At the r²SCAN level, Nb6CoSn2 [P-62m] shows a Co-site Vzz of 0.59 ×10²¹ V/m², a cobalt electric field gradient (EFG) asymmetry parameter of 0.00, a modulus of the cobalt nuclear quadrupole coupling e²Qq/h of 6.03 MHz, a position of the highest-frequency peak in the cobalt NQR spectrum of 1.29 MHz, a Sn-site Vzz of 11.4 ×10²¹ V/m² and a tin electric field gradient (EFG) asymmetry parameter of 0.00.
According to r²SCAN, CaPdAlSi₂ [I-4m2, No. 119] has a Si-site Vzz of 1.24 ×10²¹ V/m² and a silicon electric field gradient (EFG) asymmetry parameter of 0.42.
At the r2SCAN+rVV10 level, Cs₂LiSbBr₆ [Fm-3m, No. 225] shows a Cs-site Vzz of 0.00 ×10²¹ V/m², a Li-site Vzz of 0.00 ×10²¹ V/m², a Sb-site Vzz of 0.00 ×10²¹ V/m², a Br-site Vzz of 25.5 ×10²¹ V/m², a bromine electric field gradient (EFG) asymmetry parameter of 0.00 and a modulus of the bromine nuclear quadrupole coupling e²Qq/h of 190 MHz.
According to r²SCAN, Pd₂CuZn₆ [P6/mmm, No. 191] has a Pd-site Vzz of -8.01 ×10²¹ V/m², a palladium electric field gradient (EFG) asymmetry parameter of 0.00, a modulus of the palladium nuclear quadrupole coupling e²Qq/h of 128 MHz, a position of the highest-frequency peak in the palladium NQR spectrum of 38.3 MHz, a Cu-site Vzz of -1.25 ×10²¹ V/m² and a copper electric field gradient (EFG) asymmetry parameter of 0.00.